Computed values

BEEF-vdW + harmonic transition-state theory on rescaled rev-vdW-DF2 geometries and vibrations predicts that outward diffusion of P at the Si-terminated IrSi(011) surface (axes b < a < c, 1.3 P atoms/nm², from its most stable site up to 2.15 Å deep to that on the surface) (remark: not checked against measurements; a host atom moved far off its site; metastable, as a structure with a displaced host atom lies over 1 eV lower; a lower route may have been missed; the saddle leads to a state with a displaced host atom) has a log10 of the rate constant in s⁻¹ (200 °C) of 10.6, a log10 of the rate constant in s⁻¹ (300 °C) of 11.0 and a log10 of the rate constant in s⁻¹ (400 °C) of 11.3.